{"formula": "(10-10) BiSc2Se surface", "sg": "P-6m2, No. 187", "xc": "DFT-r2SCAN", "E_surf [J/m²]": 0.76}
{"formula": "LuNi2Ge2", "sg": "I4/mmm", "case": "(001) surface, no spin", "xc": "DFT-r2SCAN", "E_surf [J/m²]": 1.50}
{"formula": "(02-3) CoFe9Mn3 surface", "sg": "P1, No. 1", "xc": "DFT-r2SCAN", "E_surf [J/m²]": 2.45}
{"formula": "Lu3Sb5O12", "sg": "I-43m", "case": "(111) surface", "xc": "DFT-r2SCAN", "remark": "may be polar", "E_surf [J/m²]": 0.92}
{"formula": "K2PtC2", "sg": "P-3m1", "case": "(21-30) surface", "xc": "r²SCAN+rVV10", "E_surf [J/m²]": 0.47}
{"formula": "kesterite Ag2ZnGeS4", "sg": "I-4", "case": "(112) surface", "xc": "DFT-r2SCAN", "E_surf [J/m²]": 0.53}
{"formula": "(110) AgTe2Tl3 surface", "sg": "P21/c, No. 14", "xc": "r²SCAN+rVV10", "E_surf [J/m²]": 0.31}
{"formula": "Li8In3", "sg": "R-3m", "case": "(01-18) surface", "xc": "DFT-r2SCAN", "E_surf [J/m²]": 0.68}